Simulation summary

Mg₂InSbN₄ in Pmn2₁, Pm substitutional on In, Δμ from equilibrium with the host's decomposition products by r²SCAN with HSE06 band edges → defect formation energy E^f for a mid-gap Fermi level 0.35 eV